Simulation summary

Calculations on n-type conduction in Al7BN8 (space group #8) with HSE06 + spin-orbit coupling yield a Seebeck coefficient at 900 K (doping 1e+18 per cm³) of -553 μV/K, a Seebeck coefficient at 900 K (doping 1e+19 per cm³) of -357 μV/K, a Seebeck coefficient at 900 K (doping 1e+20 per cm³) of -176 μV/K and a Seebeck coefficient at 900 K (doping 1e+21 per cm³) of -69 μV/K. Calculations on n-type conduction in CaMg3O4 (space group #47) with HSE06 + spin-orbit coupling yield a Seebeck coefficient at 900 K (doping 1e+18 per cm³) of -503 μV/K, a Seebeck coefficient at 900 K (doping 1e+19 per cm³) of -307 μV/K and a Seebeck coefficient at 900 K (doping 1e+20 per cm³) of -132 μV/K. Calculations on hole carriers in tellurium(VI) oxide (space group #52) with r2SCAN + spin-orbit coupling yield a Seebeck coefficient at 900 K (doping 1e+18 per cm³) of 803 μV/K, a Seebeck coefficient at 900 K (doping 1e+19 per cm³) of 604 μV/K, a Seebeck coefficient at 900 K (doping 1e+20 per cm³) of 406 μV/K and a Seebeck coefficient at 900 K (doping 1e+21 per cm³) of 213 μV/K. With HSE, we obtain for n-type conduction in thulium oxysulfide (space group #164) a Seebeck coefficient at 900 K (doping 1e+18 per cm³) of -668 μV/K, a Seebeck coefficient at 900 K (doping 1e+19 per cm³) of -470 μV/K, a Seebeck coefficient at 900 K (doping 1e+20 per cm³) of -276 μV/K and a Seebeck coefficient at 900 K (doping 1e+21 per cm³) of -114 μV/K. With HSE06 + spin-orbit coupling, we obtain for hole carriers in Ba3SrTi4O12 (space group #107) a Seebeck coefficient at 900 K (doping 1e+18 per cm³) of 762 μV/K, a Seebeck coefficient at 900 K (doping 1e+19 per cm³) of 564 μV/K, a Seebeck coefficient at 900 K (doping 1e+20 per cm³) of 367 μV/K and a Seebeck coefficient at 900 K (doping 1e+21 per cm³) of 180 μV/K. With HSE06 + spin-orbit coupling, we obtain for hole carriers in indium(III) phosphate (space group #62) a Seebeck coefficient at 900 K (doping 1e+18 per cm³) of 801 μV/K, a Seebeck coefficient at 900 K (doping 1e+19 per cm³) of 603 μV/K, a Seebeck coefficient at 900 K (doping 1e+20 per cm³) of 404 μV/K and a Seebeck coefficient at 900 K (doping 1e+21 per cm³) of 208 μV/K. With r2SCAN + spin-orbit coupling, we obtain for hole carriers in mercuric sulfide (space group #176) (remark: The undoped crystal's own electrons and holes change the coefficient by 10 μV/K or more up to 10¹⁸ per cm³ at 300 K, up to 10¹⁹ at 600 K and up to 10²⁰ at 900 K, and the second set's often at heavier doping and lower temperature too. Those values, of which some even have their sign reversed, hang on the gap, and on giving electrons and holes the same relaxation time. r2SCAN usually makes a gap too narrow. HSE06 gives these bands a gap of 0.67 eV) a Seebeck coefficient at 900 K (doping 1e+18 per cm³) of -40 μV/K, a Seebeck coefficient at 900 K (doping 1e+19 per cm³) of 37 μV/K, a Seebeck coefficient at 900 K (doping 1e+20 per cm³) of 155 μV/K and a Seebeck coefficient at 900 K (doping 1e+21 per cm³) of 46 μV/K. With r2SCAN + spin-orbit coupling, we obtain for hole carriers in TiSnS3 (space group #62) (remark: The undoped crystal's own electrons and holes change the coefficient by 10 μV/K or more up to 10¹⁹ per cm³ at 600 K and up to 10²⁰ at 900 K, and the second set's often at heavier doping and lower temperature too. Those values hang on the gap, and on giving electrons and holes the same relaxation time. r2SCAN usually makes a gap too narrow. HSE06 gives these bands a gap of 0.82 eV) a Seebeck coefficient at 900 K (doping 1e+18 per cm³) of 55 μV/K, a Seebeck coefficient at 900 K (doping 1e+19 per cm³) of 102 μV/K, a Seebeck coefficient at 900 K (doping 1e+20 per cm³) of 204 μV/K and a Seebeck coefficient at 900 K (doping 1e+21 per cm³) of 76 μV/K. With HSE06 + spin-orbit coupling, we obtain for electrons in BaIn2F8 (space group C2/m) a Seebeck coefficient at 900 K (doping 1e+18 per cm³) of -543 μV/K, a Seebeck coefficient at 900 K (doping 1e+19 per cm³) of -346 μV/K and a Seebeck coefficient at 900 K (doping 1e+20 per cm³) of -163 μV/K. With r2SCAN + spin-orbit coupling, we obtain for hole carriers in Li2IrGa (space group #216) (remark: The undoped crystal's own electrons and holes change the coefficient by 10 μV/K or more up to 10²¹ per cm³ at 300 K, up to 10²¹ at 600 K and up to 10²¹ at 900 K, and the second set's often at heavier doping and lower temperature too. Those values, of which some even have their sign reversed, hang on the overlap, and on giving electrons and holes the same relaxation time. HSE06 gives these bands no gap) a Seebeck coefficient at 900 K (doping 1e+18 per cm³) of -13 μV/K, a Seebeck coefficient at 900 K (doping 1e+19 per cm³) of -13 μV/K, a Seebeck coefficient at 900 K (doping 1e+20 per cm³) of -13 μV/K and a Seebeck coefficient at 900 K (doping 1e+21 per cm³) of -14 μV/K. Calculations on n-type conduction in NaCuSe (space group #129) with HSE06 + spin-orbit coupling yield a Seebeck coefficient at 900 K (doping 1e+18 per cm³) of -398 μV/K, a Seebeck coefficient at 900 K (doping 1e+19 per cm³) of -210 μV/K and a Seebeck coefficient at 900 K (doping 1e+20 per cm³) of -74 μV/K. With HSE06 + spin-orbit coupling, we obtain for electrons in pyrite-type NiAs2 (space group Pa-3) a Seebeck coefficient at 900 K (doping 1e+18 per cm³) of 53 μV/K, a Seebeck coefficient at 900 K (doping 1e+19 per cm³) of 53 μV/K, a Seebeck coefficient at 900 K (doping 1e+20 per cm³) of 50 μV/K and a Seebeck coefficient at 900 K (doping 1e+21 per cm³) of 12 μV/K. With r2SCAN + spin-orbit coupling, we obtain for electrons in Ta9VO25 (space group I-4) a Seebeck coefficient at 900 K (doping 1e+18 per cm³) of -683 μV/K, a Seebeck coefficient at 900 K (doping 1e+19 per cm³) of -485 μV/K, a Seebeck coefficient at 900 K (doping 1e+20 per cm³) of -286 μV/K and a Seebeck coefficient at 900 K (doping 1e+21 per cm³) of -92 μV/K. Calculations on n-type conduction in Sr-hardystonite (distrontium zinc disilicate) with r2SCAN + spin-orbit coupling yield a Seebeck coefficient at 900 K (doping 1e+18 per cm³) of -535 μV/K, a Seebeck coefficient at 900 K (doping 1e+19 per cm³) of -338 μV/K and a Seebeck coefficient at 900 K (doping 1e+20 per cm³) of -157 μV/K. With HSE06 + spin-orbit coupling, we obtain for n-type conduction in Ba2CaSnSe4 (space group #10) a Seebeck coefficient at 900 K (doping 1e+18 per cm³) of -662 μV/K, a Seebeck coefficient at 900 K (doping 1e+19 per cm³) of -464 μV/K, a Seebeck coefficient at 900 K (doping 1e+20 per cm³) of -271 μV/K and a Seebeck coefficient at 900 K (doping 1e+21 per cm³) of -108 μV/K. With HSE06 + spin-orbit coupling, we obtain for n-type conduction in Cu4TiSe4 (space group #121) a Seebeck coefficient at 900 K (doping 1e+18 per cm³) of -763 μV/K, a Seebeck coefficient at 900 K (doping 1e+19 per cm³) of -565 μV/K, a Seebeck coefficient at 900 K (doping 1e+20 per cm³) of -368 μV/K and a Seebeck coefficient at 900 K (doping 1e+21 per cm³) of -187 μV/K.